Ti3Ta2Nb2N7 in Cm, neutral Ti vacancy (site 1 of 3), 42-atom cell, from the pure elements / PET-OMAD-S (machine-learned potential) / formation enthalpy 4.10 eV
(100)-oriented ordered Mg₀.₂Hg₀.₈S₀.₂Te₀.₈ surface in I4̄m2, no. 119, 4.5 Å film / PBEsol+D3 / computed E_gap 1.20 eV
TeSe₂ in C2, no. 5 / SCAN+rVV10 (remark: doubtful: it relaxed to a cell whose proportions differ from the given one's by over 8%) / directionally averaged hole effective mass (harmonic mean) 0.241 m_0
Sn4Ge3Si5 in Pm, neutral Ge vacancy (site 2 of 3), 24-atom cell, from the pure elements / r2SCAN meta-GGA (remark: doubtful) / formation enthalpy 1.96 eV
Zn₂Pd₉Ta in P4/mmm, no. 123, point defect Ta_Zn⁰, 48-atom cell / HSE06 hybrid DFT / electronic density of states near the Fermi level (within about 0.4 eV) 0.387 states/eV per atom
(100)-oriented NiCs₂H₄ surface in I4/mmm, no. 139, 15.2 Å film / HSE06 hybrid DFT / surface formation energy 0.19 J m-2
Ni₄Pt₅ in C2/m, no. 12 / MEAM (force field) / V/N 13.3 Å³ per atom
AgBSe₂, point defect Ge_B in a sheet, 1 in 8 / r2SCAN meta-GGA / net spin magnetic moment per cell 1 Bohr magnetons / largest on-site spin moment 0.139 Bohr magnetons
VMo₃SeTe₇ in P3m1, no. 156, point defect v_Mo⁰ (site 2 of 3), 36-atom cell / DFT-LDA (remark: doubtful: the moment doesn't fit the electron count, so bands are partly filled on this k-mesh) / computed ε(lowest unoccupied) − ε(highest occupied) 0.000 eV
Pb₂SrTe₃ in P3̄m1, no. 164 / MACE-MPA-0 (machine-learned potential) (remark: without LO-TO splitting) / highest Γ-point phonon frequency 150 cm-1
(010)-oriented In₂AgNi surface in Imm2, no. 44, 10.8 Å film / optB86b-vdW (remark: doubtful: the cell's symmetry or starting geometry may have kept it from a lower structure) / WF 4.41 eV
CsLa2CuSe4 in Cmcm, P substituting for Se (next to 1 Cu), 1 in 16 / BEEF-vdW (remark: doubtful: it includes the strain energy of another functional's geometry) / energy of substitution 2.25 eV
Ga₂Ca₂O₅ in Ima2, no. 46, point defect P_O (6-fold site), 1 in 20 / DFT (PBEsol) / energy of substitution 6.74 eV
ZrOTe in P4/nmm, no. 129, two-dimensional (2D) nanosheet, 2 layers / HSE06+D3 / ionization potential (IP) 5.63 eV
(101̄0)-oriented AlYMg surface in P6₃/mmc, no. 194, 8.7 Å film / PET-OMAD-S (machine-learned potential) / surface formation energy 1.33 J m-2
BaSnS3 in Pnma, (001) surface, 21.8 Å film / HSE06 hybrid DFT / computed minimum direct energy gap 1.913 eV